DFT results

HSE06 on r2SCAN geometries gives an In atom (bonded to 5 O; 3.92 Å from the defect) at interstitial H (charge -1; as H on metal; nearest metals In at 2.0 Å, In at 2.1 Å, In at 2.3 Å, Zn at 2.8 Å and Ga at 3.4 Å) in amorphous oxide with a metal composition of In:Ga:Zn = 5:1:3 (remark: such values missed their lab check, which had only other elements; a learned potential made the glass; usually not the lowest form at this charge) a ¹¹⁵In quadrupole coupling C_Q (eQV_zz/h) of -222 MHz.
r2SCAN ΔSCF on r2SCAN+rVV10 geometries predicts that a surface Si atom (bonded to 4 Ni and Si, and to Si of the adsorbate; 0.2 Å above the adsorbate-free surface's top heavy atom; one of 2 alike) beside reacted SiF2 (split into FSi (on Ni and Si) and F (on Si)) on bare, unpassivated NiSi(010) (space group No. 62, Pnma setting, b shortest) (θ = 0.89 nm⁻²) (remark: its lab check passed, but had no case like this; the thin slab distorts; the surface is metastable, as it has a lower form; other products may be lower) has a Si 2p3/2 core-electron binding energy (CEBE) from EF on a scale anchored to one measured line of 98.94 eV, a Si 2p3/2 BE shift from the substrate signal of -0.62 eV, a Si 2p3/2 initial-state shift vs. the substrate line of -0.53 eV and a relaxation contribution to the Si 2p3/2 chemical shift with respect to the substrate peak of -0.09 eV.
r2SCAN+rVV10 gives the etch step (*Si)SiF3 + *Ge-F → *Si + *Ge + SiF4(g) (SiF4 leaving, with a neighbour's F; once the site has reacted with 2 F2) on 2×1-reconstructed Si0.5Ge0.5(100) surface, one F per dimer atom (initial bonded neighbors of one Si at the site: F 1.56 Å, F 1.59 Å, F 1.60 Å, Si 2.34 Å, 1.22 nm² slab cell) (remark: one random arrangement of the alloy) a Si-F separation at the saddle point (bond formed in the reaction) of 1.67 Å, a Ge-F separation at the saddle point (bond broken in the reaction) of 2.15 Å, a Si-Si distance at the transition state, a bond that the reaction breaks of 2.73 Å and a lower bound on the imaginary frequency of the transition state of 71 cm^-1.
LAK on r2SCAN geometries gives a Zn atom (bonded to 4 O; 3.39 Å from the defect) at an O vacancy holding two H (charge +2; as one H on metal and a hydroxyl; the missing O was bonded to 3 Ga; nearest metals Ga at 1.6 Å, Ga at 2.0 Å, Ga at 2.7 Å, Ga at 3.4 Å and Ga at 3.4 Å) in amorphous Ga-Zn oxide (Ga:Zn = 2:1) (remark: such values missed their lab check; a learned potential made the glass; includes a lasting rearrangement of the glass) a ⁶⁷Zn quadrupole coupling constant (C_Q) of -16.0 MHz.
LDA gives indium- and lutetium-codoped wurtzite AlN, with 8.33% and 8.33% of cation sites occupied, respectively (σ = 0, single SQS configuration, Al40In4Lu4N48) (remark: the same calculation in r2SCAN+rVV10 missed its lab check) an electromechanical coupling coefficient k_t² of 8.6 %.
detailed balance with unit sticking on optB88-vdW//rev-vdW-DF2 gives atomic I adsorbed on Al/Ir-terminated IrAl(110) (remark: the same calculation in rev-vdW-DF2 missed its lab check on binding energies) a log10 k_des(200 °C) in s⁻¹ of -15.9, a log10 k_des(300 °C) in s⁻¹ of -10.7 and a log10 k_des(400 °C) in s⁻¹ of -7.0.
transition-state theory on r2SCAN+rVV10 predicts that the reaction Mo(NtBu)2(NMe2)2 → Mo(NtBu)2(NMe2)* + NMe2* (Mo(NtBu)2(NMe2)2 = bis(tert-butylimido)bis(dimethylamido)molybdenum) at a full inhibitor layer of 3-hexyne (bound by hexyne → C6H9* + ½ H2; 3.3 per nm²), less one molecule per cell, on clean (110) surface of molybdenum (lateral cell area 1.54 nm², under 10 Pa of gas) (remark: not checked against measurements; from a constrained structure, not a true saddle; with estimated vibrations) has a kB T² d ln k/dT for the reaction from the adsorbed state at 250 °C of 2.53 eV, a log10 A (s⁻¹), reaction from the adsorbed state, 250 °C of 8.5, a log10 of the rate constant from the adsorbed state in s⁻¹ at 250 °C of -15.9 and a base-10 logarithm of the reactive sticking coefficient, 250 °C of -27.7.
r2SCAN predicts that a random hcp Ti0.833Al0.167 alloy (remark: this method probably overstates the magnetism) has a cell length a of 2.902 Å, a lattice constant c of 4.647 Å, an average Al-Al bond length of 2.865 Å, an average Al-Ti nearest-neighbor distance of 2.872 Å and an average Ti-Ti bond length of 2.891 Å.
harmonic transition-state theory on r2SCAN+rVV10//rev-vdW-DF2 gives the decomposition of adsorbed cyclo[C(CH2CH3)(SiCl3)CHCHCHCH] to adsorbed cyclo[C(CH2CH3)(SiCl2)CHCHCHCH] and adsorbed Cl on Si-terminated IrSi(011) (cell axes b < a < c) (remark: the same calculation in rev-vdW-DF2 missed its lab check on barriers) a log10 of the rate constant of the forward reaction in s⁻¹ at 200 °C of -9.0, a log10 of the rate constant of the forward reaction in s⁻¹ at 300 °C of -5.1, a log10 of the rate constant of the forward reaction in s⁻¹ at 400 °C of -2.4, a log10 of the reverse rate constant in s⁻¹ at 300 °C, per site at unit coverages of -22.4 and a log10 of the reactive sticking coefficient at 300 °C of -5.9.
PBEsol ΔSCF on r2SCAN+rVV10 geometries predicts that a Si atom (in SiH; bonded to H, and to O and 2 Ir of the surface) of reacted SiH2 (split into SiH (on Ir and O) and H (on Ir)) on Ir(111)-(2×2) with 0.25 ML of O in fcc sites (θ = 0.98 nm⁻²) (remark: its lab check passed, but had no case like this; other products may be lower) has a Si 2p3/2 core-electron binding energy (CEBE) from EF on a scale anchored to one measured line of 99.83 eV.
HSE06 predicts that interstitial H in amorphous In-Ga-Zn-O with an In:Ga:Zn atomic ratio of 1:3:2 (local coordination 1 Ga, mean of 3 sites) (remark: a learned potential made the glass; probably too shallow; leaves out levels buried in the valence band) has a position of the filled H Kohn–Sham state relative to the CBM at charge -1 of -2.33 eV.
transition-state theory with Eckart tunneling on PBE0-D3(BJ)//ωB97X-D3(BJ) gives the gas-phase ligand exchange TaI5 + AlH3 → TaHI4 + AlH2I (remark: not checked against measurements; in ωB97M-V at 300 °C it's limited by collisions, so only an upper bound; overstated, as the saddle lies below the reactants) a log₁₀ of the rate coefficient in cm³ molecule⁻¹ s⁻¹ at 100 °C in the high-pressure limit of -9.4, a log₁₀ of the rate coefficient in cm³ molecule⁻¹ s⁻¹ at 200 °C in the high-pressure limit of -9.3, a log₁₀ of the rate coefficient in cm³ molecule⁻¹ s⁻¹ at 300 °C in the high-pressure limit of -9.3 and a log₁₀ of the rate coefficient in cm³ molecule⁻¹ s⁻¹ at 400 °C in the high-pressure limit of -9.3.